First-principles data

Task: estimate the GW (G0W0 from PBE) result for BeZnS2 (space group P3m1, trigonal) (-3% biaxial strain in the (0001) plane).
Answer: theoretical smallest direct gap 4.212 eV

Task: estimate the GGA-PBE result for Ti4Si3Ge (space group Pmmm, orthorhombic).
Answer: density of states within about 0.4 eV of the Fermi level 0.638 states/eV per atom and energy relative to the Fmmm order -2.785 meV/atom